Computed values

amorphous SiO2 with 4.1×10¹⁴ OH/cm², reaction OH* + EtSH → SEt* + H2O (EtSH = ethanethiol), 1.45 nm² surface unit cell by optB88-vdW//r²SCAN+rVV10 (remark: r2SCAN+rVV10 missed its lab check on barriers; one patch of a glass that a learned potential made; the slab has a lower form) → activation barrier (from the adsorbed state) 1.75 eV, transition-state energy (relative to the separated reactants) 0.78 eV